{"compound": "Au2CmBr5", "space_group": "Pmmn", "method": "r2SCAN+rVV10", "formation energy from the elements [eV atom⁻¹]": -0.96}
{"compound": "Bi2SbSe5", "space_group": "C2/m", "method": "r2SCAN+rVV10", "formation energy from the elements [eV atom⁻¹]": -0.32}
{"compound": "AlGaInMnO6", "space_group": "P3m1", "method": "r2SCAN", "formation energy from the elements [eV atom⁻¹]": -2.25}
{"compound": "TiHf2N4", "space_group": "I-42d", "method": "r2SCAN", "formation energy from the elements [eV atom⁻¹]": -1.66}
{"compound": "BaTi5GaN2", "space_group": "Pbcm", "method": "r2SCAN", "formation energy from the elements [eV atom⁻¹]": -1.05}
{"compound": "PtZr4B6", "space_group": "P-6m2", "method": "r2SCAN", "formation energy from the elements [eV atom⁻¹]": -0.98}
{"compound": "TaSc2CuN4", "space_group": "P21/c", "method": "r2SCAN", "formation energy from the elements [eV atom⁻¹]": -1.48}
{"compound": "GaLaO2", "space_group": "P21", "method": "r2SCAN", "formation energy from the elements [eV atom⁻¹]": -2.70}